| compound | space group | case | functional | remark | result |
|---|---|---|---|---|---|
| indium zinc oxide (amorphous, 2 In per 1 Zn) | - | O atom (bonded to 3 In and 2 Zn; 3.05 Å from the defect) at an O vacancy (charge 0; the missing O was bonded to 3 In; nearest metals In at 1.6 Å, In at 2.0 Å, In at 2.3 Å, In at 3.6 Å and In at 3.6 Å) | LAK on r2SCAN geometries | such values missed their lab check; a learned potential made the glass; it may ionize in a larger cell | quadrupole coupling C_Q of ¹⁷O -2.96 MHz |
| gaseous Mn(MeCp)(CO)3⁺ | - | doublet, cation of: tricarbonyl(methylcyclopentadienyl)manganese | ωB97X-D3(BJ) | - | Hirshfeld charge on the Mn atom 0.12 e; Hirshfeld charge on the methylcyclopentadienyl ligand 0.42 e; least positive Hirshfeld charge on one carbonyl ligand 0.13 e; most positive Hirshfeld charge on one carbonyl ligand 0.17 e; Hirshfeld spin population on the Mn atom 0.93; Hirshfeld spin population on the methylcyclopentadienyl ligand -0.01 |
| BaCuN | C2/c, no. 15 | crystal structure from r²SCAN, cell edges b, c, a in order of increasing length | r2SCAN + spin-orbit coupling + Boltzmann transport with a constant relaxation time | the same calculation in r2SCAN missed its lab check on Hall coefficients for a constant mean free path; its Fermi surface is small, so slight doping could change this greatly; it has a gap, or nearly one, in some functional, so may be no metal; so anisotropic that a polycrystal's value can lie far from the mean | ordinary weak-field Hall coefficient at 295 K (negative if electron-like) (averaged over directions) -2050 ×10⁻¹⁰ m³/C |
| O/NiAl(110) with 13.0 O atoms nm⁻² adsorbed on the originally clean surface | - | periodic surface cell, 0.92 nm² in area | r2SCAN+rVV10 | a rebuilt layer, which a real surface needn't reach; from a provisional projection; r2SCAN+rVV10's magnetism here may be an artefact | mean O-Al ICOHP (added O bonded to 3 Al, with at least one of those over 0.6 Å above it) -5.37 eV; mean O-Al bond order ICOBI (added O bonded to 3 Al, with at least one of those over 0.6 Å above it) 0.50 |
| ZrO$_{2}$:Cr (6.25 cat%) in the monoclinic P21/c phase with compensating V_O on 1.56% of sites | - | zero stress, one Zr$_{30}$Cr$_{2}$O$_{63}$ special quasirandom structure (SQS) | r²SCAN | not checked against measurements | calculated band gap (counting any defect levels) 2.23 eV |
| CaAgBi | P6$_{3}$/mmc, no. 194 | r2SCAN-optimized geometry | r2SCAN + spin-orbit coupling | without dispersion, so weakly bound layers or chains may lie too far apart; its Fermi surface is small, so slight doping could change this greatly | product ρλ of resistivity and mean free path (constant mean free path, along a) 127 ×10⁻¹⁶ Ω m²; product ρλ of resistivity and mean free path (constant mean free path, along c) 432 ×10⁻¹⁶ Ω m²; product ρλ of resistivity and mean free path (constant mean free path, from the conductivity's mean over directions) 166 ×10⁻¹⁶ Ω m² |
| Si0.5Ge0.5(100)-(2×1), with one H on each dimer atom | - | etch step (*Ge)(*Si)Si(OH)2 + H2O(g) → (*Ge)Si(OH)3 + *SiH (H2O breaking the Si-Si back bond; once the site has reacted with 1 H2O), at the Si that starts bonded to O at 1.64, O at 1.65, Si at 2.36 and Ge at 2.41 Å, whose 2.36 Å bond breaks, 1.22 nm² cell | r2SCAN+rVV10 | one random arrangement of the alloy | change in the cell's outward dipole (at the transition state, from the surface before the step) -0.07 e Å; Hirshfeld charge of the reacting O atom (at the transition state) -0.12 e; Hirshfeld charge of the reacting H atom (at the transition state) 0.13 e; change in the cell's outward dipole (with the products adsorbed, from the surface before the step) -0.12 e Å |
| cubic diamond (C) | - | F at a substitutional site (F$_{\mathrm{C}}$), charge -2, spin 1/2, about Cs symmetry, nucleus: C with 4 C at 1.48 to 1.56 Å, 1.48 Å from the atom with the most spin, mean of 2 alike | PBEsol on HSE06 geometries | - | isotropic ¹³C hyperfine coupling a -11.9 MHz; axial ¹³C hyperfine coupling b (A∥ = a + 2b) 0.99 MHz; net spin on the atom (in its Voronoi cell) 0.001 electrons |
| gas-phase EI fragmentation GeClBr$_{3}$ + e⁻ → [GeClBr$_{2}$]⁺ + Br + 2e⁻ | - | - | B2GP-PLYP-D3(BJ)//ωB97X-D3(BJ) | not checked against measurements | thermochemical threshold energy at 0 K 11.29 eV |
| clean copper (111) surface | - | inhibitor layer of diethyl sulfide (bound by Et2S → C4H9S* + ½ H2), 1.48 nm² of surface per supercell | r2SCAN+rVV10 | this method missed its lab check on layers' densities and losses | reaction energy per added molecule (from 0 to 0.7 per nm²) -0.41 eV; reaction energy per added molecule (from 0.7 to 1.3 per nm²) -0.24 eV; reaction energy per added molecule (from 1.3 to 2 per nm²) -0.25 eV |
| gaseous Ni(PF3)2 | - | name: bis(trifluorophosphine)nickel | B2GP-PLYP-D3(BJ)//ωB97X-D3(BJ) | not checked against measurements | vertical electron affinity 0.81 eV |
| bare W(110) | - | (cyclopentadienyl)tris(dimethylamido)hafnium adsorbed on a full inhibitor layer of methanethiol (bound by MeSH → CH3S* + ½ H2; 8.1 per nm²), 1.48 nm² cell, gas at 10 Pa | transition-state theory on rev-vdW-DF2//r2SCAN+rVV10 | not checked against measurements; with estimated vibrations | log10 of the equilibrium fractional coverage by the intact molecule, ignoring reactions (250 °C) -10.1 |
| a-InGaZnO$_{4}$ | - | O atom (neighbours Ga at 1.84 Å (which has 4 O), Ga at 1.87 Å (5 O), In at 2.09 Å (5 O); 2.75 Å from the defect) at an O vacancy holding one H (charge +1; as H on metal; the missing O was bonded to 1 In, 1 Ga and 1 Zn; nearest metals Ga at 2.0 Å, In at 2.3 Å, Zn at 2.5 Å, Ga at 2.8 Å and Ga at 3.2 Å) | LAK ΔSCF on r2SCAN geometries | not checked against measurements; a learned potential made the glass; without the cell's charged background, about 0.2 eV higher per unit of positive charge | core-level O 1s binding-energy shift (relative to its element's mean in the defect-free film) 0.35 eV |
| the reaction Ni(CH3C(O)CHC(CH2)O)* → Ni* + CH3C(O)CHC(CH2)O* on Si-terminated NiSi2(111) | - | - | rev-vdW-DF2 | this method missed its lab check; the saddle has no imaginary mode on a rigid slab; the surface itself rearranges; the barrier may be too low, as DFT didn't follow the whole path; an earlier saddle may be higher | activation barrier from the adsorbed reactant 0.98 eV |
| isolated neutral Mg–Zr atom pair | - | lowest state found, head-on (180° c.m. scattering), c.m. energies | scalar-relativistic MP2 | not checked against measurements | distance of closest approach (at 3000 eV) 0.3253 Å |
| wurtzite AlN with Yb on 8.33% of the cation sites | - | stress-free, one quasi-random Al44Yb4N48 cell | r2SCAN+rVV10 | - | mean Bader charge of Al 2.50 e; mean Bader charge of Yb 1.92 e; mean Bader charge of N -2.45 e |
| bare Co(0001) | - | reaction BuSH → SBu* + H* (by S-H scission; BuSH = butanethiol), 0.84 nm² cell, gas at 10 Pa | transition-state theory on r2SCAN+rVV10 | this method missed its lab check on sticking probabilities | Arrhenius activation energy of the reaction from the adsorbed state (250 °C) 0.22 eV; log10 of the prefactor of the reaction from the adsorbed state in s⁻¹ (250 °C) 12.4; log10 of the rate constant of the reaction from the adsorbed state in s⁻¹ (250 °C) 10.3; log10 of the reverse rate constant in s⁻¹ (250 °C) -0.4; log10 of the reaction probability per collision (250 °C) 0.0 |
| gas-phase electron-impact dissociative ionization TiI$_{2}$ + e⁻ → I⁺ + TiI + 2e⁻ | - | - | CCSD(T)//ωB97X-D3(BJ) | not checked against measurements; includes a large, rough spin-orbit shift | thermochemical threshold energy at 0 K 13.97 eV |
| zinc-blende GaAs | - | interstitial Mn atom (Mn$_{\mathrm{i}}$), dopant-favourable growth limit, μ_Mn − μ_Mn(elemental) = -0.37 eV | r2SCAN with HSE06 band edges | a lower state may be missing; not checked against measurements | formation energy with Fermi level at valence band top (charge +2) 0.63 eV; formation energy with Fermi level at valence band top (charge +1) 1.60 eV; formation energy with Fermi level in mid gap 1.99 eV |
| gas-phase reaction SiI3OC(CH3)(CHC(CH3)(O)) → CH3CCC(CH3)O + SiI3OH | - | - | optB88-vdW//PBE0-D3(BJ) | the same calculation in ωB97M-V missed its lab check on main-group barriers | activation enthalpy at 298 K (one step) 280.9 kJ/mol |
| shorted capacitor of wurtzite Al0.67Sc0.33N (0001) on Pt(111) and under Ti-ended TiN(111) | - | 8 cation planes thick, ordered alloy with zigzag chains of the rarer cation, fcc Pt and rock-salt TiN strained to fit the film, abrupt single-domain model, polarized toward the top interface | LDA on r2SCAN+rVV10 geometries | the same calculation in HSE06 missed its lab check; the top electrode is strained by up to 5.6% | electron barrier (interface that the polarization points away from) 1.53 eV; electron barrier (interface that the polarization points toward) 1.37 eV; hole barrier (interface that the polarization points away from) 1.23 eV; hole barrier (interface that the polarization points toward) 1.39 eV |
| amorphous SiO2 with 4.1 OH per nm² | - | band of the O-H stretch of OH bonded to Si (2 modes per cell) at the reacting site before the step O-H* + SiMe3(NMe2) → O-SiMe2(NMe2)* + CH4, 1.5 nm² cell | rev-vdW-DF2 | not checked against measurements; one small patch, and a learned potential made the glass | infrared intensity (per cell, field normal to the surface) 60 km/mol |
| tetragonal (P42/nmc) Hf$_{0.5}$Zr$_{0.5}$O$_{2}$ co-doped with 12.5 at.% In and 12.5 at.% Nb (cation basis) | - | zero stress, one Hf$_{12}$Zr$_{12}$In$_{4}$Nb$_{4}$O$_{64}$ special quasirandom structure (SQS) | HSE06 on r2SCAN+rVV10 geometries | not checked against measurements | calculated band gap (counting any defect levels) 4.79 eV |
| amorphous 5:1:6 indium-gallium-zinc oxide | - | O atom (neighbours Zn at 1.97 Å (which has 4 O), Zn at 2.06 Å (5 O), In at 2.09 Å (6 O)), pristine structure from quench run 3, 1 eV line broadening, absolute energy scale set by the measured peak of ZnO | LAK with a full core hole on r2SCAN geometries | such values missed their lab check; a learned potential made the glass | peak energy of the O K-edge absorption (5th of 5 peaks) 546.1 eV |
| MoZn$_{7}$ | Fm-3m, no. 225 | r2SCAN-optimized geometry | r2SCAN + spin-orbit coupling | - | product ρλ of resistivity and mean free path (constant mean free path) 16.5 ×10⁻¹⁶ Ω m² |
| methylated silica glass (SiCOH) with equal numbers of methyl groups and Si atoms (simulation cell Si$_{22}$C$_{22}$O$_{33}$H$_{66}$) | - | one Ar atom, at the bottleneck of one simulation cell, centered 2.17 Å from the nearest atom of the unperturbed glass, shortest guest–host contact Ar···H 2.64 Å | r2SCAN on r2SCAN+rVV10 geometries | not checked against measurements; the glass is a bond-switching model | barrier to permeation (highest point of the easiest path through the glass, relative to the free gas) 0.45 eV; barrier to diffusion (highest point of the easiest path through the glass, relative to the lowest site) 0.48 eV |
| fluorinated wurtzite ZnO(10-10), with 11.9 F per nm² | - | reaction Zn* + TMEDA(g) → Zn(TMEDA)* (TMEDA = tetramethylethylenediamine) at a top Zn atom (originally bonded to 4 F and 1 O), 1.34 nm² cell | RPBE//r2SCAN+rVV10 | not checked against measurements; a state may be metastable; the surface is metastable, as it has a lower form | reaction energy of the ligand's uptake 0.12 eV |
| HfO$_{2}$ on SiO$_{2}$ (both amorphous) | - | Si atom (bonded to 3 O at 1.62 to 1.64 Å and 1 Si at 2.27 Å; 3.6 Å from the defect's centre; 1.4 Å into the amorphous SiO2 from the interface) at an O vacancy with added F (charge -1; 1.6 Å into the amorphous HfO2 from the interface) in a stack | r2SCAN ΔSCF on HSE06 geometries | atoms' shifts narrowly missed their lab check; one small model of the interface; includes a wider rearrangement of the stack; atoms move off their sites; the frozen core made Si's shifts 12% too large in test molecules | core-level Si 2p binding-energy shift (relative to the same atom without the defect) -1.26 eV |
| gas-phase reaction MoOF4 + Si(OCH3)(OSiH3)3 → MoO(OSi(OSiH3)3)F3 + CH3F | - | second reactant: a molecular model of a methoxy group; surface modeled: silica | ωB97X-D3(BJ) | the new group bends back onto the metal, which a surface may not allow | Mo-O distance (new bond in the first product) 1.84 Å; Mo-O Mayer bond order (new bond in the first product) 0.98; Hirshfeld charge on the Mo in the first product 1.07 e |
| gaseous Hf(SH) | - | name: (sulfanyl)hafnium | binary-encounter-Bethe (BEB) theory on Hartree-Fock orbitals with an ωB97M-V threshold | not checked against measurements; its ionization threshold is unsure; Hartree-Fock's electronic state may differ from DFT's | electron-impact ionization rate coefficient (Maxwellian electrons, kT = 2 eV) 1.7e-15 m³/s; electron-impact ionization rate coefficient (Maxwellian electrons, kT = 3 eV) 7.9e-15 m³/s; electron-impact ionization rate coefficient (Maxwellian electrons, kT = 5 eV) 3.2e-14 m³/s; electron-impact ionization rate coefficient (Maxwellian electrons, kT = 10 eV) 1.1e-13 m³/s |
| isolated slab with 6 metal-atom layers built from bulk ferroelectric Pca21 Hf$_{0.5}$Zr$_{0.5}$O$_{2}$ in the (100) orientation | - | polar axis c, Hf and Zr in alternate planes, 1×2 cell, bare, doped with 1 Ti for Hf per 51 Å² cell, dopants in the middle layers | LDA on r2SCAN+rVV10 geometries | not checked against measurements; the doped film is only metastable; its sign can depend on which middle layer the dopants took | change on doping in the vacuum-level step (face with the higher vacuum level before doping minus face with the lower vacuum level before doping) -0.01 eV |
| vapor-phase conversion of Ni(CH2CHCH2)2 and AlCl3 into Ni(CH2CHCH2)Cl and Al(CH2CHCH2)Cl2 by exchange of ligands | - | - | transition-state theory with Eckart tunneling on PBE0-D3(BJ)//ωB97X-D3(BJ) | not checked against measurements; in ωB97M-V at 300 °C it's limited by the products' separation, so only an upper bound; a lower saddle may exist; overstated, as the saddle lies below the reactants | log10 of the rate constant in cm³ molecule⁻¹ s⁻¹ (100 °C, high-pressure limit) -22.4; log10 of the rate constant in cm³ molecule⁻¹ s⁻¹ (200 °C, high-pressure limit) -19.2; log10 of the rate constant in cm³ molecule⁻¹ s⁻¹ (300 °C, high-pressure limit) -17.1; log10 of the rate constant in cm³ molecule⁻¹ s⁻¹ (400 °C, high-pressure limit) -15.6 |